Compound; Symmetry; Case; Functional; Remark; Formation energy [eV per atom]
TiReS₃Se; R3m, rhombohedral; -; HSE06+D3(BJ); -; -0.9
Ba₂LaBiO₆; C2/m, monoclinic; -; SOGGA; -; -2.4
Ti₂Co₃Al; Cmmm, orthorhombic; -; MACE-MPA-0 (machine-learned potential); -; -0.5
AgAu₂CuIn₂; P3m1, trigonal; -; RPA@r²SCAN; -; -0.1
LuCuO2; R-3m; -; r²SCAN; -; -2.6
Ca₂RhPt₃; R-3m, rhombohedral; -; MACE-MPA-0 (machine-learned potential); -; -0.8
AgCd₂AlTe₄; I-42m, tetragonal; -; LDA; -; -0.3
Ag₂SnS₂Te; Imm2, orthorhombic; -; PET-OMat-S (machine-learned potential); -; -0.2
Rh₇Zn; Fm-3m, cubic; -; PBEsol; -; -0.1
CrCoGe; P6₃/mmc, hexagonal; -; LDA; doubtful: it includes the strain energy of another functional's geometry; -0.1
Ti₂CoPtSi₂; R3m, rhombohedral; -; RPA@r²SCAN; -; -0.4
Fe4PtPd3; C2/m; -; SevenNet-0 (machine-learned potential); -; -0.1
MgPb4S2Se3; R3m; -; PET-OMat-S (machine-learned potential); -; -0.6
CoCuAl; Imma, orthorhombic; -; PBEsol; -; 0.1
Y5As4Te; Immm; -; vdW-DF; doubtful: it includes the strain energy of another functional's geometry; -1.6
NiAsO₂; P1, triclinic; spins ferromagnetic; r²SCAN; -; -0.9